Crystal & Symmetry & System & Method & V/N [Å3/atom] \\
\hline
V2Rh3 & Immm & at 16 GPa & MS-B86bl & 12.8 \\
NaTaOCl$_4$ & C2 & biaxial ε$_∥$ = -2.4%, (100) plane & rVV10 & 21.8 \\
NaLi$_5$H$_4$At$_2$ & C222 & - & optB88-vdW & 16.4 \\
SrPbCdO$_2$Cl$_2$ & Cm & - & SCAN+rVV10 & 21.2 \\